Simulation summary

## Ru6Nb5Ge (Immm)
DFT (r2SCAN) results
plasma energy ħω_p: 3.09 eV
root mean square (RMS) electron velocity on the Fermi surface: 2.66 ×10⁵ m/s
ρλ: 15.2 ×10⁻¹⁶ Ω m²
minimum plasma frequency: 2.53 eV
ωp,max: 3.54 eV
ρλ along the most favorable axis: 12.2 ×10⁻¹⁶ Ω m²

## Pb3CuZr5 (P6_3/mcm)
DFT (r2SCAN) results
plasma energy ħω_p: 2.69 eV
root mean square (RMS) electron velocity on the Fermi surface: 2.95 ×10⁵ m/s
ρλ: 21.4 ×10⁻¹⁶ Ω m²
minimum plasma frequency: 1.67 eV
ωp,max: 4.01 eV
ρλ along the most favorable axis: 10.4 ×10⁻¹⁶ Ω m²

## FeTeSe (Pmn21)
DFT (r2SCAN) results
plasma energy ħω_p: 2.13 eV
root mean square (RMS) electron velocity on the Fermi surface: 3.74 ×10⁵ m/s
ρλ: 45.1 ×10⁻¹⁶ Ω m²
minimum plasma frequency: 1.67 eV
ωp,max: 2.49 eV
ρλ along the most favorable axis: 34.8 ×10⁻¹⁶ Ω m²

## Na3Ce2VSe6 (C2/m)
r2SCAN+rVV10 results
plasma energy ħω_p: 0.19 eV
root mean square (RMS) electron velocity on the Fermi surface: 0.15 ×10⁵ m/s
ρλ: 244 ×10⁻¹⁶ Ω m²
minimum plasma frequency: 0.13 eV
ωp,max: 0.22 eV
ρλ along the most favorable axis: 176 ×10⁻¹⁶ Ω m²

## Be17Ti2 (P6_3/mmc)
DFT (r2SCAN) results
plasma energy ħω_p: 3.80 eV
root mean square (RMS) electron velocity on the Fermi surface: 5.34 ×10⁵ m/s
ρλ: 19.4 ×10⁻¹⁶ Ω m²
minimum plasma frequency: 3.54 eV
ωp,max: 4.28 eV
ρλ along the most favorable axis: 14.9 ×10⁻¹⁶ Ω m²

## ordered W0.5Mo0.5Co3 (Pmm2)
DFT (r2SCAN) results
plasma energy ħω_p: 2.68 eV
root mean square (RMS) electron velocity on the Fermi surface: 2.05 ×10⁵ m/s
ρλ: 16.1 ×10⁻¹⁶ Ω m²
minimum plasma frequency: 2.41 eV
ωp,max: 3.01 eV
ρλ along the most favorable axis: 13.1 ×10⁻¹⁶ Ω m²

## ordered Ga0.625Al0.375 (C2/m)
DFT (r2SCAN) results
plasma energy ħω_p: 11.18 eV
root mean square (RMS) electron velocity on the Fermi surface: 14.9 ×10⁵ m/s
ρλ: 6.15 ×10⁻¹⁶ Ω m²
minimum plasma frequency: 10.66 eV
ωp,max: 11.54 eV
ρλ along the most favorable axis: 5.87 ×10⁻¹⁶ Ω m²

## Cu6MgSi2 (P4/mmm)
DFT (r2SCAN) results
plasma energy ħω_p: 6.25 eV
root mean square (RMS) electron velocity on the Fermi surface: 8.37 ×10⁵ m/s
ρλ: 11.1 ×10⁻¹⁶ Ω m²
minimum plasma frequency: 5.16 eV
ωp,max: 6.73 eV
ρλ along the most favorable axis: 9.78 ×10⁻¹⁶ Ω m²

## GaNi7 (Fm-3m)
DFT (r2SCAN) results
plasma energy ħω_p: 5.05 eV
root mean square (RMS) electron velocity on the Fermi surface: 3.11 ×10⁵ m/s
ρλ: 7.20 ×10⁻¹⁶ Ω m²
degree of transport spin polarisation: 17 %

## Au4LaSi2 (Cmmm)
DFT (r2SCAN) results
plasma energy ħω_p: 5.32 eV
root mean square (RMS) electron velocity on the Fermi surface: 8.33 ×10⁵ m/s
ρλ: 15.2 ×10⁻¹⁶ Ω m²
minimum plasma frequency: 5.10 eV
ωp,max: 5.44 eV
ρλ along the most favorable axis: 14.9 ×10⁻¹⁶ Ω m²

## InCu6O8Cl (Fm-3m)
DFT (r2SCAN) results
plasma energy ħω_p: 1.40 eV
root mean square (RMS) electron velocity on the Fermi surface: 2.62 ×10⁵ m/s
ρλ: 69.2 ×10⁻¹⁶ Ω m²
degree of transport spin polarisation: 99 %

## AlFeMn (Pnma)
DFT (r2SCAN) results
plasma energy ħω_p: 2.02 eV
root mean square (RMS) electron velocity on the Fermi surface: 2.47 ×10⁵ m/s
ρλ: 32.4 ×10⁻¹⁶ Ω m²
minimum plasma frequency: 0.95 eV
ωp,max: 2.80 eV
ρλ along the most favorable axis: 17.1 ×10⁻¹⁶ Ω m²

## GaMgLa6 (I4/mmm)
DFT (r2SCAN) results
plasma energy ħω_p: 2.49 eV
root mean square (RMS) electron velocity on the Fermi surface: 3.14 ×10⁵ m/s
ρλ: 27.4 ×10⁻¹⁶ Ω m²
minimum plasma frequency: 1.42 eV
ωp,max: 2.88 eV
ρλ along the most favorable axis: 21.0 ×10⁻¹⁶ Ω m²

## IrYCa2O6 (P2_1/c)
DFT (r2SCAN) results
plasma energy ħω_p: 1.27 eV
root mean square (RMS) electron velocity on the Fermi surface: 1.66 ×10⁵ m/s
ρλ: 54.5 ×10⁻¹⁶ Ω m²
minimum plasma frequency: 1.08 eV
ωp,max: 1.40 eV
ρλ along the most favorable axis: 45.6 ×10⁻¹⁶ Ω m²

## Cu2Rh2La3Ge2Si2 (Immm)
DFT (r2SCAN) results
plasma energy ħω_p: 3.19 eV
root mean square (RMS) electron velocity on the Fermi surface: 3.84 ×10⁵ m/s
ρλ: 19.5 ×10⁻¹⁶ Ω m²
minimum plasma frequency: 3.11 eV
ωp,max: 3.24 eV
ρλ along the most favorable axis: 17.9 ×10⁻¹⁶ Ω m²

## Sc2TiNi4Si4 (Immm)
DFT (r2SCAN) results
plasma energy ħω_p: 2.45 eV
root mean square (RMS) electron velocity on the Fermi surface: 2.39 ×10⁵ m/s
ρλ: 22.7 ×10⁻¹⁶ Ω m²
minimum plasma frequency: 2.08 eV
ωp,max: 3.00 eV
ρλ along the most favorable axis: 17.6 ×10⁻¹⁶ Ω m²

## ZnCuBa2O2Se2 (P3m1)
DFT (r2SCAN) results
plasma energy ħω_p: 1.56 eV
root mean square (RMS) electron velocity on the Fermi surface: 2.36 ×10⁵ m/s
ρλ: 52.3 ×10⁻¹⁶ Ω m²
minimum plasma frequency: 0.13 eV
ωp,max: 1.90 eV
ρλ along the most favorable axis: 35.1 ×10⁻¹⁶ Ω m²

## SrPd4Ga2Al (R-3m)
DFT (r2SCAN) results
plasma energy ħω_p: 5.65 eV
root mean square (RMS) electron velocity on the Fermi surface: 6.98 ×10⁵ m/s
ρλ: 11.8 ×10⁻¹⁶ Ω m²
minimum plasma frequency: 3.82 eV
ωp,max: 6.37 eV
ρλ along the most favorable axis: 9.16 ×10⁻¹⁶ Ω m²

## HgNi2Gd (Pmma)
DFT (r2SCAN) results
plasma energy ħω_p: 3.88 eV
root mean square (RMS) electron velocity on the Fermi surface: 3.96 ×10⁵ m/s
ρλ: 13.8 ×10⁻¹⁶ Ω m²
minimum plasma frequency: 3.57 eV
ωp,max: 4.22 eV
ρλ along the most favorable axis: 11.7 ×10⁻¹⁶ Ω m²

## Sc2Ni4ZnGa3 (P-4m2)
DFT (r2SCAN) results
plasma energy ħω_p: 4.37 eV
root mean square (RMS) electron velocity on the Fermi surface: 4.87 ×10⁵ m/s
ρλ: 12.9 ×10⁻¹⁶ Ω m²
minimum plasma frequency: 3.11 eV
ωp,max: 4.88 eV
ρλ along the most favorable axis: 10.4 ×10⁻¹⁶ Ω m²

## Sc2CoPt (P4/mmm)
DFT (r2SCAN) results
plasma energy ħω_p: 5.19 eV
root mean square (RMS) electron velocity on the Fermi surface: 7.02 ×10⁵ m/s
ρλ: 13.1 ×10⁻¹⁶ Ω m²
minimum plasma frequency: 4.67 eV
ωp,max: 6.09 eV
ρλ along the most favorable axis: 10.1 ×10⁻¹⁶ Ω m²

## AgNiSb4 (P2_1/c)
DFT (r2SCAN) results
plasma energy ħω_p: 4.21 eV
root mean square (RMS) electron velocity on the Fermi surface: 5.40 ×10⁵ m/s
ρλ: 15.9 ×10⁻¹⁶ Ω m²
minimum plasma frequency: 4.11 eV
ωp,max: 4.32 eV
ρλ along the most favorable axis: 15.3 ×10⁻¹⁶ Ω m²

## SnGa (Cmcm)
DFT (r2SCAN) results
plasma energy ħω_p: 9.02 eV
root mean square (RMS) electron velocity on the Fermi surface: 12.5 ×10⁵ m/s
ρλ: 8.23 ×10⁻¹⁶ Ω m²
minimum plasma frequency: 8.58 eV
ωp,max: 9.73 eV
ρλ along the most favorable axis: 6.83 ×10⁻¹⁶ Ω m²

## TiVCrFe (P4mm)
DFT (r2SCAN) results
plasma energy ħω_p: 4.71 eV
root mean square (RMS) electron velocity on the Fermi surface: 4.12 ×10⁵ m/s
ρλ: 9.87 ×10⁻¹⁶ Ω m²
minimum plasma frequency: 4.48 eV
ωp,max: 4.82 eV
ρλ along the most favorable axis: 9.38 ×10⁻¹⁶ Ω m²

## In5Ir6B2 (P-62m)
DFT (r2SCAN) results
plasma energy ħω_p: 3.47 eV
root mean square (RMS) electron velocity on the Fermi surface: 3.71 ×10⁵ m/s
ρλ: 17.5 ×10⁻¹⁶ Ω m²
minimum plasma frequency: 2.80 eV
ωp,max: 4.53 eV
ρλ along the most favorable axis: 10.1 ×10⁻¹⁶ Ω m²

## Al2Zn3Ag7 (P-1)
DFT (r2SCAN) results
plasma energy ħω_p: 6.18 eV
root mean square (RMS) electron velocity on the Fermi surface: 10.0 ×10⁵ m/s
ρλ: 13.6 ×10⁻¹⁶ Ω m²
minimum plasma frequency: 5.46 eV
ωp,max: 6.99 eV
ρλ along the most favorable axis: 10.9 ×10⁻¹⁶ Ω m²

## Al3Cu2La3 (Cmcm)
DFT (r2SCAN) results
plasma energy ħω_p: 2.56 eV
root mean square (RMS) electron velocity on the Fermi surface: 3.18 ×10⁵ m/s
ρλ: 25.8 ×10⁻¹⁶ Ω m²
minimum plasma frequency: 2.38 eV
ωp,max: 2.67 eV
ρλ along the most favorable axis: 22.7 ×10⁻¹⁶ Ω m²

## Bi3InLa (P2_1/m)
r2SCAN+rVV10 results
plasma energy ħω_p: 2.93 eV
root mean square (RMS) electron velocity on the Fermi surface: 5.84 ×10⁵ m/s
ρλ: 36.0 ×10⁻¹⁶ Ω m²
minimum plasma frequency: 1.91 eV
ωp,max: 3.97 eV
ρλ along the most favorable axis: 21.0 ×10⁻¹⁶ Ω m²

## Ir4VY2Ge3 (P-4m2)
DFT (r2SCAN) results
plasma energy ħω_p: 2.48 eV
root mean square (RMS) electron velocity on the Fermi surface: 2.80 ×10⁵ m/s
ρλ: 24.7 ×10⁻¹⁶ Ω m²
minimum plasma frequency: 1.05 eV
ωp,max: 2.95 eV
ρλ along the most favorable axis: 17.7 ×10⁻¹⁶ Ω m²

## InCu3Ba4 (Pmm2)
DFT (r2SCAN) results
plasma energy ħω_p: 2.48 eV
root mean square (RMS) electron velocity on the Fermi surface: 2.85 ×10⁵ m/s
ρλ: 25.5 ×10⁻¹⁶ Ω m²
minimum plasma frequency: 1.62 eV
ωp,max: 2.97 eV
ρλ along the most favorable axis: 19.8 ×10⁻¹⁶ Ω m²

## MoHf6Sb2 (P-62m)
DFT (r2SCAN) results
plasma energy ħω_p: 2.38 eV
root mean square (RMS) electron velocity on the Fermi surface: 2.88 ×10⁵ m/s
ρλ: 26.3 ×10⁻¹⁶ Ω m²
minimum plasma frequency: 1.71 eV
ωp,max: 3.34 eV
ρλ along the most favorable axis: 13.7 ×10⁻¹⁶ Ω m²

## Sn2Ag2La (P2_1/m)
DFT (r2SCAN) results
plasma energy ħω_p: 3.39 eV
root mean square (RMS) electron velocity on the Fermi surface: 5.00 ×10⁵ m/s
ρλ: 23.0 ×10⁻¹⁶ Ω m²
minimum plasma frequency: 2.93 eV
ωp,max: 3.69 eV
ρλ along the most favorable axis: 20.2 ×10⁻¹⁶ Ω m²